formula  system  theory  remark  activation barrier from the separately adsorbed reactants [eV]
reaction Ru(C6H6)(tmm)* + O* → Ru(tmm)* + cyclo[CH(O)CHCHCHCHCH]* on Ru(0001)  tmm: trimethylenemethane  optB88-vdW//rev-vdW-DF2  the same calculation in rev-vdW-DF2 missed its lab check; only an estimate, as no saddle converged  1.39
the reaction Ni(tmeda)Cl* + AlH(CH3)2Cl* → NiH(tmeda)Cl* + Al(CH3)2Cl* on Al/Ni-terminated NiAl(110)  tmeda: tetramethylethylenediamine  rev-vdW-DF2  this method missed its lab check; an earlier saddle may be higher; further bonds break past the saddle; the top lies below the separated reactants or products  -0.14